| Formula | Space group | Case | Method | Remark | Result |
|---|---|---|---|---|---|
| (11-20) trigonal TiNbC surface | P3m1, #156 | 7.6 Å thick film | PET-OMAD-S (machine-learned potential) | - | specific surface energy 2.97 J m-2 |
| trigonal Cd2AsBr | P3m1, #156 | Sb-for-Cd substitution (Sb_Cd) (4-fold site), 1 out of 18 | PBEsol | doubtful: the moment doesn't fit the electron count, so bands are partly filled on this k-mesh | net magnetic moment of the simulation cell (spin only) 2 Bohr magnetons; largest local magnetic moment (spin contribution) 0.422 Bohr magnetons |
| (11-20) WC-type niobium nitride surface | - | 5.9 Å thick film | r²SCAN | - | electronic density of states near the Fermi level (within about 0.2 eV) 0.585 states/eV per atom |
| tetragonal TiMoC | I-4m2, #119 | N-for-C substitution (N_C) (next to 2 Mo and 4 Ti), 25% N doping | LDA | - | electronic density of states near the Fermi level (within about 0.4 eV) 0.679 states/eV per atom |